Simulation summary

Crystal  Symmetry  Functional  Remark  Formation enthalpy [eV/atom]
Ag2 Cd3 Pd4  No. 71  r2SCAN  -  -0.27
Cd1 Cu1 Ga1 S3  No. 8  LDA  doubtful: it includes the strain energy of another functional's geometry  -0.63
Sn4Cd2Te5S  Cmmm  PBEsol  -  -0.28
C4 Ti3 W1  No. 139  HSE06  doubtful: it includes the strain energy of another functional's geometry  -0.82
I1 O2 Ta1  No. 63  SevenNet-0+D3(BJ) (machine-learned potential)  -  -2.25
O8 Pb2 Ti3  No. 12  optPBE-vdW  doubtful: it includes the strain energy of another functional's geometry  -2.69
Mo10 Nb3 Ta2 Ti1  No. 38  PBEsol  -  -0.13
ordered Cd₀.₂₅Hg₀.₂₅Mg₀.₅S₀.₂₅Se₀.₇₅  No. 8  WC  doubtful: it includes the strain energy of another functional's geometry  -0.86
Al16 Pt7 Ti6  No. 225  HSE06  -  -0.94
ordered Mg₀.₂Zn₀.₂Cd₀.₆S₀.₂Te₀.₈  No. 9  PBEsol  doubtful: it relaxed to a cell whose proportions differ from the given one's by over 8%  -0.52
Al1 Fr1 Po2  No. 15  HSE06  -  -0.75
Al2 Mg1 S1 Se3  No. 8  PET-OMat-S+D3(BJ) (machine-learned potential)  -  -1.02